the zirconium nitride Zr6N (P-31m) (uniaxially strained by -0.5% along [11-20]) was studied in SevenNet-0 (machine-learned potential), where its energy relative to the unstrained cell equals 0.048 meV/atom and its uniaxial stress, positive in tension equals -0.148 GPa.
CoNiCu3 intermetallic (Cm) (+1.8% [001]/[010] shear strain) was studied in MACE-MPA-0 (machine-learned potential), where its energy relative to the unstrained cell equals 1.107 meV/atom and its shear stress equals 1.692 GPa.
Within PET-MAD-S 1.6 (machine-learned potential), Sc3InAlN5 (R3m) (+0.75% biaxial strain in the (10-10) plane) is found to have an energy relative to the unstrained cell of 1.716 meV/atom and a mean in-plane stress, positive in tension of 3.274 GPa.
Within r²SCAN, indium β-alumina (InAl11O17) (ε_biax = +2% in the (10-10) plane) is found to have an energy relative to the unstrained cell of 8.541 meV/atom and a mean in-plane stress, positive in tension of 6.212 GPa.
Within LDA, TiSiC2 (P63mc) (+1.2% [0001]/[11-20] shear strain) is found to have an energy relative to the unstrained cell of 0.314 meV/atom and a shear stress of 0.677 GPa.
Within r²SCAN, PdAu3Sn6 (P3m1) (-1.6% biaxial strain in the (0001) plane) is found to have an energy relative to the unstrained cell of 4.447 meV/atom and a mean in-plane stress, positive in tension of -1.853 GPa.
Hf2ZrSn2Se10 (P-3m1) (-2% biaxial strain in the (0001) plane) was studied in rev-vdW-DF2, where its energy relative to the unstrained cell equals 8.735 meV/atom and its mean in-plane stress, positive in tension equals -2.784 GPa.
Fe5Co2Pd intermetallic (I-4m2) (ε_biax = +0.5% in the (001) plane) was studied in EAM (force field), where its energy relative to the unstrained cell equals 0.318 meV/atom and its mean in-plane stress, positive in tension equals 0.849 GPa.
Within SevenNet-l3i5 (machine-learned potential), Sc3RuCoGa4 intermetallic (P-6) (-2.4% equibiaxial strain in (0001), other strain components zero) is found to have an energy relative to the unstrained cell of 17.56 meV/atom and a mean in-plane stress, positive in tension of -7.534 GPa.
Within PET-OMat-S (machine-learned potential), Co3PtNi2 intermetallic (P2/m) (+2.25% axial strain along [010] at fixed cross-section) is found to have an energy relative to the unstrained cell of 6.412 meV/atom and a uniaxial stress, positive in tension of 7.457 GPa.
the cobalt nitride CoN (F-43m) (ε_biax = -1% in the (110) plane) was studied in CHGNet 0.3.0 (machine-learned potential), where its energy relative to the unstrained cell equals -0.194 meV/atom and its mean in-plane stress, positive in tension equals -0.038 GPa.
Ti2CoCuAl4 intermetallic (R-3m) (ε_biax = -1% in the (11-20) plane) was studied in SevenNet-l3i5 (machine-learned potential), where its energy relative to the unstrained cell equals 1.457 meV/atom and its mean in-plane stress, positive in tension equals -1.719 GPa.